DFT results

At the r²SCAN level, Cl-doped Σ9 (221)[1-10] symmetric tilt grain boundary of fcc Ir (substituting for Ir 1.6 Å from the boundary plane, one solute atom per 0.89 nm²) (remark: this method missed its lab check) shows a segregation energy relative to a substitutional site in bulk Ir (negative = favorable segregation) of -1.36 eV.